First-principles data

Task: estimate the HSE06 + one-dimensional multiphonon theory result for Au_Zn in zinc monoselenide (total magnetic moment 2 μB for q = +1 and 1 μB for q = 0) (remark: from an extrapolated curve; near or past the s-wave limit, so it only shows fast capture; such values missed their lab check badly, and real capture can be far faster).
Answer: direct multiphonon hole capture cross-section at 300 K, charge state 0 2.5e-14 cm², direct multiphonon hole capture cross-section at 150 K, charge state 0 4.2e-14 cm², direct multiphonon hole capture cross-section at 450 K, charge state 0 1.8e-14 cm², direct multiphonon hole capture coefficient at 300 K for the defect in charge state 0 3e-07 cm³/s and local Arrhenius activation energy of the cross-section for capturing a hole at charge 0, near 300 K -0.02 eV

Q: What does HSE06 + one-dimensional multiphonon theory give for a nearest-neighbor Au_Si–Cr_i pair in elemental silicon (total magnetic moment 3 μB for q = 0 and 4 μB for q = -1) (remark: from an extrapolated curve; such values missed their lab check badly, and real capture can be far faster)?
A: The direct nonradiative multiphonon electron capture cross section at T = 300 K, initial charge state 0 is 4.2e-15 cm², the direct nonradiative multiphonon electron capture cross section at T = 150 K, initial charge state 0 is 7.2e-15 cm², the direct nonradiative multiphonon electron capture cross section at T = 450 K, initial charge state 0 is 2.9e-15 cm², the Cn (300 K, direct multiphonon capture, defect charge q = 0 before capture) is 8.7e-08 cm³/s and the activation energy of the electron capture cross-section near 300 K, charge state 0 is -0.02 eV.

Q: What does DD-r2SCAN + one-dimensional multiphonon theory with HSE06 coupling give for a nearest-neighbor Sc_Ga–N_i pair in gallium mononitride (total magnetic moment 2 μB for q = +1 and 1 μB for q = 0) (remark: such values missed their lab check badly, and real capture can be far faster)?
A: The direct multiphonon hole capture cross-section at 300 K, charge state 0 is 5.7e-16 cm².

Task: estimate the DD-r2SCAN + one-dimensional multiphonon theory with HSE06 coupling result for a nearest-neighbor S_C–V_C pair in 4H-carborundum (hk configuration on C sites, total magnetic moment 0 μ_B for q = +2 and 1 μ_B for q = +1) (remark: such values missed their lab check badly, and real capture can be far faster).
Answer: direct multiphonon hole capture cross-section at 300 K, charge state +1 9.8e-21 cm²

Task: estimate the HSE06 + one-dimensional multiphonon theory result for C_Si in beta-trisilicon tetranitride (total magnetic moment 1 μB for q = -1 and 0 μB for q = -2) (remark: one charge is never the lowest (negative U); from an extrapolated curve; other routes probably dominate; such values missed their lab check badly, and real capture can be far faster).
Answer: direct multiphonon hole capture cross-section at 300 K, charge state -2 7.8e-19 cm², direct multiphonon hole capture cross-section at 150 K, charge state -2 1e-18 cm², direct multiphonon hole capture cross-section at 450 K, charge state -2 1.2e-18 cm², direct multiphonon hole capture coefficient at 300 K for the defect in charge state -2 9.1e-12 cm³/s and local Arrhenius activation energy of the cross-section for capturing a hole at charge -2, near 300 K 0.01 eV

Task: estimate the HISS + one-dimensional multiphonon theory with HSE06 coupling result for Ni_B in cubic boron monoarsenide (F-43m) (total magnetic moment 2 μB for q = -1 and 1 μB for q = -2) (remark: from an extrapolated curve; such values missed their lab check badly, and real capture can be far faster).
Answer: direct nonradiative multiphonon electron capture cross section at T = 300 K, initial charge state -1 9.5e-19 cm²

Q: What does HSE06 + one-dimensional multiphonon theory give for Pd_Ga in gallium monoarsenide (total magnetic moment 2 μB for q = +1 and 3 μB for q = 0) (remark: the spin is unsure; from an extrapolated curve; such values missed their lab check badly, and real capture can be far faster)?
A: The direct multiphonon hole capture cross-section at 300 K, charge state 0 is 4.7e-14 cm², the direct multiphonon hole capture cross-section at 150 K, charge state 0 is 7.7e-14 cm², the direct multiphonon hole capture cross-section at 450 K, charge state 0 is 3.3e-14 cm², the direct multiphonon hole capture coefficient at 300 K for the defect in charge state 0 is 7.2e-07 cm³/s and the local Arrhenius activation energy of the cross-section for capturing a hole at charge 0, near 300 K is -0.02 eV.

Q: What does DD-r2SCAN + one-dimensional multiphonon theory with HSE06 coupling give for H_i in h-boron nitride (total magnetic moment 1 μB for q = 0 and 0 μB for q = -1) (remark: one charge is never the lowest (negative U); such values missed their lab check badly, and real capture can be far faster)?
A: The direct nonradiative multiphonon electron capture cross section at T = 300 K, initial charge state 0 is 1.2e-21 cm².

Task: estimate the DD-r2SCAN + one-dimensional multiphonon theory with HSE06 coupling result for Sb_Zn in zinc monoxide (spin state with total moment 0 μB for defect charge +3 and 1 μB for defect charge +2, metastable form of the defect at charge +2) (remark: one charge is never the lowest (negative U); from an extrapolated curve; near or past the s-wave limit, so it only shows fast capture; such values missed their lab check badly, and real capture can be far faster).
Answer: direct nonradiative multiphonon electron capture cross section at T = 300 K, initial charge state +3 1.2e-11 cm²

Task: estimate the HISS + one-dimensional multiphonon theory with HSE06 coupling result for a nearest-neighbor Ge_Si–H_i pair in low quartz (silicon(IV) oxide) (total magnetic moment 0 μB for q = +1 and 1 μB for q = 0) (remark: it has rearranged away from the named sites; one charge is never the lowest (negative U); one vibration describes it poorly; depends on where the coupling is taken; such values missed their lab check badly, and real capture can be far faster).
Answer: direct multiphonon hole capture cross-section at 300 K, charge state 0 3e-24 cm²

Q: What does HISS + one-dimensional multiphonon theory with HSE06 coupling give for a nearest-neighbor W_Hf–H_i pair in ordered Hf0.5Zr0.5O2 (Pc) (spin state with total moment 2 μB for defect charge +1 and 1 μB for defect charge 0, metastable form of the defect at charge 0) (remark: near or past the s-wave limit, so it only shows fast capture; such values missed their lab check badly, and real capture can be far faster)?
A: The direct nonradiative multiphonon electron capture cross section at T = 300 K, initial charge state +1 is 1.6e-13 cm².

Q: What does HSE06 + one-dimensional multiphonon theory give for Mg_Ti in anatase titanium(IV) oxide (I4_1/amd) (total magnetic moment 1 μB for q = -1 and 0 μB for q = -2) (remark: one charge is never the lowest (negative U); the host also self-traps holes; from an extrapolated curve; near or past the s-wave limit, so it only shows fast capture; such values missed their lab check badly, and real capture can be far faster)?
A: The direct multiphonon hole capture cross-section at 300 K, charge state -2 is 5.3e-14 cm², the direct multiphonon hole capture cross-section at 150 K, charge state -2 is 1.1e-13 cm², the direct multiphonon hole capture cross-section at 450 K, charge state -2 is 3.6e-14 cm², the direct multiphonon hole capture coefficient at 300 K for the defect in charge state -2 is 5.1e-07 cm³/s and the local Arrhenius activation energy of the cross-section for capturing a hole at charge -2, near 300 K is -0.03 eV.

Q: What does r2SCAN + one-dimensional multiphonon theory with HSE06 coupling give for C_O in corundum (aluminum(III) oxide) (total magnetic moment 2 μB for q = 0 and 1 μB for q = -1) (remark: other routes probably dominate; such values missed their lab check badly, and real capture can be far faster)?
A: The direct multiphonon hole capture cross-section at 300 K, charge state -1 is 8e-22 cm².

Q: What does r2SCAN + one-dimensional multiphonon theory with HSE06 coupling give for a nearest-neighbor Be_Ga–V_O pair in beta-gallium sesquioxide (C2/m) (Ga site: 6-fold O coordination, mean distance 2.00 Å, O site: 3-fold Ga coordination, mean distance 1.87 Å, net moment 1 μB (q = 0) and 0 μB (q = -1), metastable geometry for q = 0) (remark: one charge is never the lowest (negative U); the host also self-traps holes; from an extrapolated curve; other routes probably dominate; near or past the s-wave limit, so it only shows fast capture; such values missed their lab check badly, and real capture can be far faster)?
A: The direct multiphonon hole capture cross-section at 300 K, charge state -1 is 2.3e-14 cm².

Q: What does HSE06 + one-dimensional multiphonon theory give for F_O in wurtzite beryllium monoxide (spin state with total moment 1 μB for defect charge -2 and 0 μB for defect charge -3, metastable form of the defect at charge -2) (remark: it has rearranged away from the named sites; one charge is never the lowest (negative U); one vibration describes it poorly; the repulsion is overstated; depends on where the coupling is taken; such values missed their lab check badly, and real capture can be far faster)?
A: The direct nonradiative multiphonon electron capture cross section at T = 300 K, initial charge state -2 is 8e-22 cm², the direct nonradiative multiphonon electron capture cross section at T = 150 K, initial charge state -2 is 3.1e-24 cm², the direct nonradiative multiphonon electron capture cross section at T = 450 K, initial charge state -2 is 1.4e-20 cm², the Cn (300 K, direct multiphonon capture, defect charge q = -2 before capture) is 1.2e-14 cm³/s and the activation energy of the electron capture cross-section near 300 K, charge state -2 is 0.19 eV.

Q: What does HSE06 + one-dimensional multiphonon theory give for Ir_Sn in rutile tin(IV) oxide (P4_2/mnm) (total magnetic moment 2 μB for q = +1 and 1 μB for q = 0) (remark: other routes probably dominate; depends on where the coupling is taken; such values missed their lab check badly, and real capture can be far faster)?
A: The direct multiphonon hole capture cross-section at 300 K, charge state 0 is 3.1e-22 cm², the direct multiphonon hole capture cross-section at 150 K, charge state 0 is 1.9e-22 cm², the direct multiphonon hole capture cross-section at 450 K, charge state 0 is 7.9e-22 cm², the direct multiphonon hole capture coefficient at 300 K for the defect in charge state 0 is 3.1e-15 cm³/s and the local Arrhenius activation energy of the cross-section for capturing a hole at charge 0, near 300 K is 0.04 eV.

Q: What does r2SCAN + one-dimensional multiphonon theory with HSE06 coupling give for a nearest-neighbor Si_Hf–H_i pair in monoclinic hafnium(IV) oxide (P2_1/c) (total magnetic moment 0 μB for q = +1 and 1 μB for q = 0) (remark: one charge is never the lowest (negative U); one vibration describes it poorly; the host also self-traps holes; such values missed their lab check badly, and real capture can be far faster)?
A: The direct multiphonon hole capture cross-section at 300 K, charge state 0 is 1.3e-18 cm².

Task: estimate the HSE06 + one-dimensional multiphonon theory result for Ir_Zr in monoclinic zirconium(IV) oxide (total magnetic moment 1 μB for q = 0 and 0 μB for q = -1) (remark: the host also self-traps holes; from an extrapolated curve; other routes probably dominate; such values missed their lab check badly, and real capture can be far faster).
Answer: direct multiphonon hole capture cross-section at 300 K, charge state -1 4.6e-23 cm², direct multiphonon hole capture cross-section at 150 K, charge state -1 1.6e-23 cm², direct multiphonon hole capture cross-section at 450 K, charge state -1 2.9e-22 cm², direct multiphonon hole capture coefficient at 300 K for the defect in charge state -1 3e-16 cm³/s and local Arrhenius activation energy of the cross-section for capturing a hole at charge -1, near 300 K 0.09 eV

Task: estimate the HSE06 + one-dimensional multiphonon theory result for a nearest-neighbor O_i–O_i pair in indium gallium zinc oxide (P2/m) (cation-ordered structure, total magnetic moment 1 μB for q = +1 and 0 μB for q = 0) (remark: one charge is never the lowest (negative U); the pair isn't bound at some charges; one vibration describes it poorly; other routes probably dominate; such values missed their lab check badly, and real capture can be far faster).
Answer: direct nonradiative multiphonon electron capture cross section at T = 300 K, initial charge state +1 8.3e-17 cm², direct nonradiative multiphonon electron capture cross section at T = 150 K, initial charge state +1 6.2e-17 cm², direct nonradiative multiphonon electron capture cross section at T = 450 K, initial charge state +1 1.1e-16 cm², Cn (300 K, direct multiphonon capture, defect charge q = +1 before capture) 1.9e-09 cm³/s and activation energy of the electron capture cross-section near 300 K, charge state +1 0.02 eV

Q: What does HISS + one-dimensional multiphonon theory with HSE06 coupling give for Ni_Al in rhombohedral perovskite lanthanum aluminium oxide (total magnetic moment 0 μB for q = +1 and 1 μB for q = 0) (remark: such values missed their lab check badly, and real capture can be far faster)?
A: The direct multiphonon hole capture cross-section at 300 K, charge state 0 is 3.1e-16 cm².

Task: estimate the DD-r2SCAN + one-dimensional multiphonon theory with HSE06 coupling result for Ir on Al's site in wurtzite AlN (P63mc) (net spin 3 μB at charge -1 and 2 μB at charge -2) (remark: the carrier changes its orbital on the way; from an extrapolated curve; such values missed their lab check badly, and real capture can be far faster).
Answer: direct nonradiative multiphonon electron capture cross section at T = 300 K, initial charge state -1 5.3e-18 cm²

Task: estimate the HSE06 + one-dimensional multiphonon theory result for Ag_Ga in CuAu-I ordered In0.5Ga0.5As (total magnetic moment 0 μB for q = 0 and 1 μB for q = -1) (remark: the spin is unsure; from an extrapolated curve; other routes probably dominate; depends on where the coupling is taken; such values missed their lab check badly, and real capture can be far faster).
Answer: direct multiphonon hole capture cross-section at 300 K, charge state -1 1.8e-16 cm², direct multiphonon hole capture cross-section at 150 K, charge state -1 1.8e-16 cm², direct multiphonon hole capture cross-section at 450 K, charge state -1 1.6e-16 cm², direct multiphonon hole capture coefficient at 300 K for the defect in charge state -1 3.2e-09 cm³/s and local Arrhenius activation energy of the cross-section for capturing a hole at charge -1, near 300 K 0.00 eV

Q: What does HSE06 + one-dimensional multiphonon theory give for Ga on P's site in zinc-blende GaP (F-43m) (net spin 3 μB at charge +1 and 2 μB at charge 0) (remark: the spin is unsure; such values missed their lab check badly, and real capture can be far faster)?
A: The direct multiphonon hole capture cross-section at 300 K, charge state 0 is 1.4e-14 cm², the direct multiphonon hole capture cross-section at 150 K, charge state 0 is 1.2e-14 cm², the direct multiphonon hole capture cross-section at 450 K, charge state 0 is 1.4e-14 cm², the direct multiphonon hole capture coefficient at 300 K for the defect in charge state 0 is 2e-07 cm³/s and the local Arrhenius activation energy of the cross-section for capturing a hole at charge 0, near 300 K is 0.00 eV.

Task: estimate the DD-r2SCAN + one-dimensional multiphonon theory with HSE06 coupling result for F_O in zircon-type hafnium(IV) silicate (total magnetic moment 1 μB for q = 0 and 0 μB for q = -1) (remark: one charge is never the lowest (negative U); such values missed their lab check badly, and real capture can be far faster).
Answer: direct nonradiative multiphonon electron capture cross section at T = 300 K, initial charge state 0 4.7e-16 cm²